- SrCa2F6 (space group P-31m, #162), +1.6% biaxial strain in the (0001) plane: HISS (remark: without LO-TO splitting) highest zone-center phonon frequency 385 cm-1
- ordered Sn0.1Si0.9 (space group Imm2, #44): HSE12 hole mass (harmonic mean over directions) 0.268 m_e
- PdSe2 (space group P2_1/c, #14), at 1 GPa: GGA-PBEsol (remark: doubtful: the cell's symmetry or starting geometry may have kept it from a lower structure) lattice constant a 4.003 Å, lattice constant b 5.791 Å, lattice constant c 5.911 Å, density 7.253 g/cm³, mean distance to the nearest neighbour 2.444 Å, shortest distance from Se to its first shell of neighbours 2.435 Å; vs lab value: PdSe2 (distorted pyrite-type orthorhombic, Pbca) at ambient pressure: density 6.77 g/cm³
- CaPdO3 (space group P6322): GGA-PBEsol shear modulus (Hill average) 46.36 GPa, Young's modulus (Hill average) 121.4 GPa, elastic constant C11 136.3 GPa, elastic constant C12 74.74 GPa, elastic constant C13 70.14 GPa
- Bi2Te3-type In2Te3 (space group R-3m), -1.2% uniaxial strain along [0001]: HSE06+D3(BJ) density of states within about 0.2 eV of the Fermi level 0.163 states/eV per atom, energy relative to the unstrained cell 0.581 meV/atom, uniaxial stress, positive in tension -0.552 GPa
- BaPbSe2 (space group P6_3/mmc, #194): HSE calculated band gap 1.96 eV
- LaTiPd2 (space group P4/mmm, #123), on the lattice of LaScPd2: BEEF-vdW density of states within about 0.2 eV of the Fermi level 1.387 states/eV per atom
- SnSi7 (space group Pmm2): r²SCAN transverse speed of sound in a polycrystal 4.486 km/s, elastic Debye temperature 529.9 K
- Sr2SH2 (space group I4/mmm, #139): PET-MAD-S 1.6+D3(BJ) (machine-learned potential) bulk modulus 51 GPa
- Cd2Pb3S3Se2 (space group Imm2), on the lattice of Cd2Hg3S3Se2: HSEsol calculated smallest direct gap 0.716 eV
- ZnMg3SeTeS2 (space group Pmm2, #25): GGA-PBEsol bulk modulus 52 GPa
- SrRu3Ga2 (space group P6/mmm, #191): GGA-PBEsol density of states within about 0.2 eV of the Fermi level 1.023 states/eV per atom, spin polarisation near the Fermi level -16.08 %, shear modulus (Hill average) 56.34 GPa, Young's modulus (Hill average) 149.6 GPa, elastic constant C11 195.1 GPa, elastic constant C12 114.4 GPa